HSE06 on r2SCAN geometries gives an O atom (bonded to 2 Ga and 1 Zn; 2.73 Å from the defect) at interstitial H (charge -1; as H on metal; nearest metals In at 1.9 Å, In at 1.9 Å, Ga at 2.8 Å, Ga at 2.8 Å and Zn at 3.2 Å) in amorphous InGaZnO4 (remark: such values missed their lab check; a learned potential made the glass; usually not the lowest form at this charge; includes a lasting rearrangement of the glass) an electric quadrupole coupling constant C_Q of the O-17 nucleus of 5.17 MHz.
r2SCAN ΔSCF on r2SCAN+rVV10 geometries predicts that an N atom (in a molecule with no bond to the surface; bonded to C and N) of intact adsorbed 1,2,4-triazole on amorphous SiO2 with 4.1 Si-CH3 per nm² (coverage 0.69 per nm²) (remark: not checked against measurements; one small patch, and a learned potential made the glass) has a core-level N 1s binding-energy shift (relative to N bonded to C and N in gaseous triazole) of -1.71 eV, an initial-state part of the N 1s shift (relative to N bonded to C and N in gaseous triazole) of -0.52 eV and a final-state (screening) part of the N 1s shift (relative to N bonded to C and N in gaseous triazole) of -1.19 eV.